α-cristobalite SiO$_2$(101) surface with 4.9 single silanol groups per nm², band of the Si-O stretch of OH bonded to Hf and Si (one mode per cell) at the reacting site before the step O-HfCl3* + glycol → O-HfCl2(OCH2CH2OH)* + HCl (earlier: HfCl4 binds at O-H and loses Cl as HCl), simulation cell of 1.6 nm² | rev-vdW-DF2 (remark: not checked against measurements; less sure, as it couples to atoms that were held) | surface-normal component of the infrared intensity per cell: 28 km/mol